| formula | system | functional | remark | avg. ⁷¹Ga QCC magnitude (C_Q, all sites) [MHz] | magnitude of the ⁷¹Ga quadrupole coupling constant C_Q averaged over the 10 atoms with 4 O nearest neighbors [MHz] |
|---|---|---|---|---|---|
| amorphous InGaZnO_x (In/Ga/Zn molar ratio 3/1/2) | 12 Ga atoms, defect-free, quenched sample 3 | r²SCAN with semicore states | such values missed their lab check; a learned potential made the glass | 13.8 | 13.9 |